DFT results

Calculations on Sr3SeTe2 [P-3m1] with GGA-PBEsol yield a directionally averaged hole effective mass (harmonic mean) of 0.365 mₑ, a Voigt–Reuss–Hill shear modulus of 23.89 GPa, a VRH Young's modulus of 59.40 GPa, a C11 of 68.11 GPa and a C12 of 19.90 GPa.
Calculations on NaSrCO3F [P-6m2] with PBEsol+D3 (remark: doubtful) yield a directionally averaged hole effective mass (harmonic mean) of 1.827 mₑ.
With GGA-PBEsol, we obtain for Na4HClBr2 [P2/m] a directionally averaged hole effective mass (harmonic mean) of 2.055 mₑ.
With r²SCAN, we obtain for AlB3As2P2 [Fmm2] a directionally averaged hole effective mass (harmonic mean) of 0.246 mₑ, a highest Γ-point phonon frequency of the simulation cell of 697.9 cm⁻¹ and an energy of mixing ΔE_mix (reference states: B2AsP and Al2AsP, both in space group P-4m2) of 188.2 meV/atom.
With TASK, we obtain for Bi2AlO4F [C2/m] a directionally averaged hole effective mass (harmonic mean) of 1.010 mₑ.
With GGA-PBEsol, we obtain for Li2ScTlS2Se2 [P1] (remark: doubtful) a directionally averaged hole effective mass (harmonic mean) of 1.141 mₑ.
With r²SCAN, we obtain for GaInZnTe4 [I-4] a directionally averaged hole effective mass (harmonic mean) of 0.243 mₑ.
With TASK, we obtain for TiSiS4 [I41/amd] a directionally averaged hole effective mass (harmonic mean) of 0.976 mₑ.
With GGA-PBEsol, we obtain for Al2GaLuS6 [R3m] a directionally averaged hole effective mass (harmonic mean) of 0.629 mₑ, a Voigt–Reuss–Hill shear modulus of 20.10 GPa, a VRH Young's modulus of 50.49 GPa, a C11 of 115.7 GPa and a C12 of 35.87 GPa.
Calculations on NaLi2Sb [Amm2] with DFT-LDA (remark: doubtful) yield a directionally averaged hole effective mass (harmonic mean) of 0.457 mₑ.
Calculations on Cu2CdSiSeTe3 [Cm] with BEEF-vdW (remark: doubtful: the gap is so narrow that the bands may be inverted) yield a directionally averaged hole effective mass (harmonic mean) of 0.126 mₑ.
Calculations on ordered Cd0.4Mg0.6S0.4Te0.6 [R3m] with r²SCAN yield a directionally averaged hole effective mass (harmonic mean) of 0.389 mₑ.
With r²SCAN, we obtain for PbB2ZrSO5 [P1] a directionally averaged hole effective mass (harmonic mean) of 1.298 mₑ, a highest Γ-point phonon frequency of the simulation cell of 1314 cm⁻¹ and an energy of mixing ΔE_mix (reference states: PbB2ZrO6 and PbB2ZrS6, both in space group R-3) of 2.737 meV/atom.
With GGA-PBEsol, we obtain for ordered LaSe1.5S0.5 [Imm2] (remark: doubtful) a directionally averaged hole effective mass (harmonic mean) of 0.522 mₑ.
Calculations on HfAg3NaSe4 [P-43m] with GGA-PBEsol yield a directionally averaged hole effective mass (harmonic mean) of 0.602 mₑ, a Voigt–Reuss–Hill shear modulus of 10.27 GPa, a VRH Young's modulus of 28.12 GPa, a C11 of 58.44 GPa and a C12 of 24.45 GPa.
With HSE, we obtain for TlAgSiSe4 [I-4] (remark: doubtful) a directionally averaged hole effective mass (harmonic mean) of 0.976 mₑ.
Calculations on ordered MgSn0.5Ge0.5As1.5P0.5 [P1] with r²SCAN yield a directionally averaged hole effective mass (harmonic mean) of 0.240 mₑ, a highest Γ-point phonon frequency of the simulation cell of 355.4 cm⁻¹ and an energy of mixing ΔE_mix (reference states: Mg2SnGeP4 and Mg2SnGeAs4, both in space group I-4) of 1.856 meV/atom.
Calculations on LuAlTa2O8 [Cmmm] with GGA-PBEsol yield a directionally averaged hole effective mass (harmonic mean) of 2.774 mₑ, a Voigt–Reuss–Hill shear modulus of 97.65 GPa, a VRH Young's modulus of 252.3 GPa, a ν_VRH of 0.292 and a longitudinal sound speed in the polycrystalline material of 6.320 km/s.
Calculations on Nb2Mg3O8 [R-3m] with r²SCAN (remark: doubtful) yield a directionally averaged hole effective mass (harmonic mean) of 2.450 mₑ.
With r²SCAN, we obtain for Zn3CdSiO6 [R3m] a directionally averaged hole effective mass (harmonic mean) of 0.731 mₑ.
With GGA-PBEsol, we obtain for ordered KCaP0.5As0.5 [P4mm] a directionally averaged hole effective mass (harmonic mean) of 1.155 mₑ, a Voigt–Reuss–Hill shear modulus of 11.41 GPa, a VRH Young's modulus of 29.63 GPa, a C11 of 50.24 GPa and a C12 of 3.64 GPa.
With r²SCAN, we obtain for ordered Ba0.25Sr0.75S [P4/mmm] a directionally averaged hole effective mass (harmonic mean) of 0.582 mₑ.
Calculations on ordered In0.75Al0.25P0.625As0.375 [Cm] with r²SCAN yield a directionally averaged hole effective mass (harmonic mean) of 0.193 mₑ.
With vdW-DF3-opt1, we obtain for TaNaCs2Se4 [I-42m] a directionally averaged hole effective mass (harmonic mean) of 1.135 mₑ, a Voigt–Reuss–Hill shear modulus of 6.70 GPa, a VRH Young's modulus of 17.94 GPa, a C11 of 42.64 GPa and a C12 of 7.21 GPa.